gaseous CrO2 (name: chromium dioxide) was studied in PBE0-D3(BJ)//ωB97X-D3(BJ) (remark: the double hybrid and the other functionals disagree), where its adiabatic ionization energy equals 9.90 eV.
gaseous Ga(iPr) (name: isopropylgallium) was studied in PBE0-D3(BJ)//ωB97X-D3(BJ) (remark: not checked against measurements), where its adiabatic ionization energy equals 6.91 eV.
gaseous SnMe(NMe2)2 (name: bis(dimethylamido)(methyl)tin) was studied in ωB97M-V//ωB97X-D3(BJ) (remark: not checked against measurements), where its adiabatic ionization energy equals 6.06 eV, its vertical electron affinity equals 1.29 eV, its adiabatic electron affinity equals 2.00 eV and its anion vertical detachment energy equals 2.58 eV.
gaseous FeCpCl (name: chloro(cyclopentadienyl)iron) was studied in PBE0-D3(BJ)//ωB97X-D3(BJ) (remark: not checked against measurements; a ground state's spin is unsure), where its adiabatic ionization energy equals 8.32 eV.
gaseous Ni(OH)(acac) (name: (acetylacetonato)(hydroxo)nickel) was studied in r²SCAN-D4//ωB97X-D3(BJ) (remark: not checked against measurements; a ground state's spin is unsure), where its adiabatic ionization energy equals 8.41 eV.
Within B2GP-PLYP-D3(BJ)//ωB97X-D3(BJ), gaseous CHFBr2 (name: dibromofluoromethane) (remark: not checked against measurements) is found to have an adiabatic ionization energy (the cation is rearranged) of 10.28 eV, an adiabatic electron affinity (the anion is in loosely held pieces) of 1.06 eV and an anion vertical detachment energy (the anion is in loosely held pieces) of 3.79 eV.
gaseous CCl3I (name: trichloroiodomethane) was studied in ωB97M-V//ωB97X-D3(BJ) (remark: not checked against measurements), where its adiabatic ionization energy (the cation is in loosely held pieces) equals 9.29 eV, its vertical electron affinity equals 0.57 eV and its adiabatic electron affinity equals 1.73 eV.
gaseous BCl2(NEtMe) (name: dichloro(ethylmethylamino)borane) was studied in B2GP-PLYP-D3(BJ)//ωB97X-D3(BJ) (remark: not checked against measurements), where its adiabatic ionization energy equals 8.99 eV.
gaseous Te(NH2)(NEtMe) (name: amido(ethylmethylamido)tellurium) was studied in CCSD(T)//ωB97X-D3(BJ) (remark: not checked against measurements; the ion is at best metastable), where its adiabatic ionization energy equals 7.18 eV.
gaseous C2H5Br (name: bromoethane) was studied in r²SCAN-D4//ωB97X-D3(BJ), where its adiabatic ionization energy equals 10.03 eV.
gaseous Rh(NMe2)2 (name: bis(dimethylamido)rhodium) was studied in B2GP-PLYP-D3(BJ)//ωB97X-D3(BJ) (remark: not checked against measurements; a ground state's spin is unsure), where its adiabatic ionization energy equals 7.14 eV and its adiabatic electron affinity equals 0.86 eV.
Within ωB97M-V//ωB97X-D3(BJ), gaseous GeCl2(OCH2CF3) (name: dichloro(2,2,2-trifluoroethoxo)germanium) (remark: not checked against measurements) is found to have an adiabatic ionization energy (the cation is rearranged) of 7.94 eV.
Within CCSD(T)//ωB97X-D3(BJ), gaseous GaH2F (name: fluorodihydridogallium) (remark: not checked against measurements) is found to have an adiabatic ionization energy (the cation is rearranged) of 9.42 eV, an adiabatic electron affinity of 0.45 eV and an anion vertical detachment energy of 1.36 eV.
Within B2GP-PLYP-D3(BJ)//ωB97X-D3(BJ), gaseous RuO2I2 (name: diiododioxoruthenium) (remark: not checked against measurements) is found to have an adiabatic ionization energy (the cation is rearranged) of 9.20 eV and an adiabatic electron affinity of 2.73 eV.
Within ωB97M-V//ωB97X-D3(BJ), gaseous ScH(vinyl) (name: hydrido(vinyl)scandium) (remark: not checked against measurements) is found to have an adiabatic ionization energy of 6.06 eV.
gaseous IrS3 (name: iridium trisulfide) was studied in B2GP-PLYP-D3(BJ)//ωB97X-D3(BJ) (remark: not checked against measurements; lacks the spin-orbit correction), where its adiabatic ionization energy (the cation is rearranged) equals 9.32 eV.
gaseous MoCl4I (name: tetrachloroiodomolybdenum) was studied in CCSD(T)//ωB97X-D3(BJ) (remark: not checked against measurements; a ground state's spin is unsure), where its adiabatic ionization energy equals 8.85 eV.
gaseous AsCl(NEtMe) (name: chloro(ethylmethylamido)arsenic) was studied in ωB97M-V//ωB97X-D3(BJ) (remark: not checked against measurements), where its adiabatic ionization energy equals 6.72 eV.
Within ωB97M-V//ωB97X-D3(BJ), gaseous SiH(SiMe3) (name: hydrido(trimethylsilyl)silicon) (remark: not checked against measurements) is found to have an adiabatic ionization energy of 7.41 eV.
Within ωB97M-V//ωB97X-D3(BJ), gaseous GaCl2(thf) (name: dichloro(tetrahydrofuran)gallium) (remark: not checked against measurements) is found to have an adiabatic ionization energy of 6.31 eV.
gaseous NF3 (name: nitrogen trifluoride) was studied in B2GP-PLYP-D3(BJ)//ωB97X-D3(BJ) (remark: not checked against measurements), where its adiabatic ionization energy equals 12.47 eV, its adiabatic electron affinity (the anion is much stretched) equals 1.43 eV and its anion vertical detachment energy (the anion is much stretched) equals 3.62 eV.
gaseous WF5(NHtBu) (name: (tert-butylamido)pentafluorotungsten) was studied in r²SCAN-D4//ωB97X-D3(BJ) (remark: not checked against measurements; the ion is at best metastable), where its adiabatic ionization energy equals 9.09 eV.
gaseous Ru(allyl)Br (name: (allyl)bromoruthenium) was studied in r²SCAN-D4//ωB97X-D3(BJ) (remark: not checked against measurements; a ground state's spin is unsure), where its adiabatic ionization energy equals 7.69 eV.
Within PBE0-D3(BJ)//ωB97X-D3(BJ), gaseous GaH2(NH2) (name: amidodihydridogallium) (remark: not checked against measurements) is found to have an adiabatic ionization energy of 9.05 eV.